DFT results

Task: estimate the DFT (r2SCAN) result for GdB2 (gadolinium diboride) (P6/mmm).
Answer: abs. cross section per particle volume (small sphere in water, 400–700 nm) 14 μm²/μm³ and abs. cross section per particle volume (small sphere in water, 700–1350 nm) 12 μm²/μm³

Q: What does DFT (r2SCAN) give for Mn3Rh3Se8 (R-3m)?
A: The average QTAIM charge of Mn is 1.12 e, the average QTAIM charge of Rh is 0.39 e and the average QTAIM charge of Se is -0.57 e.

Q: What does r²SCAN+rVV10 give for LiPbNpCl6 (P-31c)?
A: The magnitude of the spin contribution to the neptunium magnetic moment in the presence of SOC is 3.55 μB.

Task: estimate the DFT (r2SCAN) result for SrRuPdGe2 (I-4m2).
Answer: spectral position of the reflectivity minimum 550 nm and reflectance at the dip minimum 43 %

Q: What does DFT (r2SCAN) give for SrBi2Ta2O9 (strontium bismuth tantalum oxide) (Aea2)?
A: The energy separation ΔE to the next valence band is 0.00 eV.

Q: What does DFT (r2SCAN) give for Cs2PdF4 (P4/mmm)?
A: The in-plane (ab) electron effective mass is 3.8 m0 and the m_e*[001] is 31 m0.

Task: estimate the DFT (r2SCAN) result for Sr5InSi2 (I4/mcm).
Answer: 5s orbital population per In atom (occupied states) 1.7, centroid of the occupied In 5s PDOS (E_F = 0) -5.03 eV, 5p orbital population per In atom (occupied states) 3.4, centroid of the occupied In 5p PDOS (E_F = 0) -0.80 eV, 3p orbital population per Si atom (occupied states) 4.0 and centroid of the occupied Si 3p PDOS (E_F = 0) -1.46 eV

Q: What does DFT (r2SCAN) give for Ta2VMo3 (P4/mmm)?
A: The shear modulus G is 67.1 GPa, the Young's modulus of elasticity is 184 GPa, the transverse contraction ratio is 0.37, the crystal density is 12.2 g/cm^3, the B is 238 GPa and the universal anisotropy index A^U is 1.1.

Q: What does r²SCAN+rVV10 give for La4IrAsS2 (P2/m)?
A: The La 5d partial density of states at the Fermi level per eV per La atom is 1.07, the La 4f partial density of states at the Fermi level per eV per La atom is 0.094, the Ir 5d partial density of states at the Fermi level per eV per Ir atom is 0.28, the As 4s partial density of states at the Fermi level per eV per As atom is 0.001, the As 4p partial density of states at the Fermi level per eV per As atom is 0.11 and the S 3p partial density of states at the Fermi level per eV per S atom is 0.060.

Task: estimate the r²SCAN+U+rVV10 shifted to the HSE06 gap result for CsMn2SnCl8 (P-3).
Answer: long-wavelength refractive index 1.91, high-frequency dielectric constant 3.63, optical constant n at 589 nm 2.12, static electronic birefringence 0.037, double refraction for 589 nm light 0.082 and direct-transition absorption onset at α = 1 × 10⁴ cm⁻¹ 2.17 eV

Task: estimate the DFT (r2SCAN) result for K2LiNpS4 (P2/m).
Answer: magnetic moment 0.00 Bohr magnetons per atom

Task: estimate the r²SCAN+rVV10 shifted to the HSE06 gap result for LiAg2YBr6 (R-3).
Answer: long-wavelength refractive index 1.97, high-frequency dielectric constant 3.87, optical constant n at 589 nm 2.02, static electronic birefringence 0.022, double refraction for 589 nm light 0.024 and Abbe value 27